Computed values

* Ca2Pt4ZnSi3 in P-4m2: DFT-r2SCAN Ca 3d partial density of states at the Fermi level per eV per Ca atom 0.42, Pt 5d partial density of states at the Fermi level per eV per Pt atom 0.34, Zn 3d partial density of states at the Fermi level per eV per Zn atom 0.013, Si 3p partial density of states at the Fermi level per eV per Si atom 0.54
* Cu2In9Sr3 in Immm: DFT-r2SCAN real dielectric function ε1(633 nm) -3.4, imaginary dielectric function ε2(633 nm) 24
* MgPdS12Ti6 in C2/m: DFT-r2SCAN volume 19 Å³/atom
* As3Fe4O21 in Cmm2: r2SCAN+U 3d orbital population per Fe atom (occupied states) 5.7, occupied Fe 3d band center relative to the valence band maximum -5.38 eV, 4s orbital population per As atom (occupied states) 0.5, occupied As 4s band center relative to the valence band maximum -8.96 eV, 4p orbital population per As atom (occupied states) 1.1, occupied As 4p band center relative to the valence band maximum -4.86 eV
* AsHf2Te2 in R-3m: r2SCAN+rVV10 bulk modulus 43 GPa
* BaMg2Zn9 in R-3m: DFT-r2SCAN shear modulus G 34.3 GPa, Young's modulus of elasticity 87.6 GPa, negative ratio of transverse to axial strain 0.28, density 6.04 g cm⁻³, incompressibility K 64.9 GPa, universal anisotropy index A^U 0.47
* Cs6AuBr2Cl3 in C2/m: r2SCAN+rVV10 hole effective mass along the b axis 2.1 mₑ, m* of holes at 2° from the c-axis 26 mₑ
* IrNb5 in Cmmm: DFT-r2SCAN volume-normalized absorption cross section of a small nanosphere in water (400–700 nm) 12 μm²/μm³, volume-normalized absorption cross section of a small nanosphere in water (700–1350 nm) 2.9 μm²/μm³
* Ba2HfIrO6 in R-3m: DFT-r2SCAN Ir–O nearest-neighbor distance 2.00 Å, Hf–O nearest-neighbor distance 2.01 Å, Ba–O nearest-neighbor distance 2.81 Å
* CeCsS3 in C2/m: r2SCAN+rVV10 electron DOS effective mass 32 mₑ, 300 K effective density of conduction-band states NC 4.6e+21 cm^-3, energy offset of the second conduction band from the first 0.00 eV, mh 4.8 mₑ, m*_DOS,h 5.4 mₑ, valence-band effective DOS at 300 K 3.1e+20 cm^-3
* CoNi2Sn4 in R-3m: DFT-r2SCAN Co 3d partial density of states at the Fermi level per eV per Co atom 0.95, Ni 3d partial density of states at the Fermi level per eV per Ni atom 0.39, Sn 5s partial density of states at the Fermi level per eV per Sn atom 0.050, Sn 5p partial density of states at the Fermi level per eV per Sn atom 0.21
* Ni3Pd3S8 in R-3m: DFT-r2SCAN 3d orbital population per Ni atom (occupied states) 8.5, EF-referenced center of mass of the occupied Ni 3d partial DOS -3.01 eV, 4d orbital population per Pd atom (occupied states) 8.8, EF-referenced center of mass of the occupied Pd 4d partial DOS -3.60 eV, 3p orbital population per S atom (occupied states) 4.5, EF-referenced center of mass of the occupied S 3p partial DOS -4.43 eV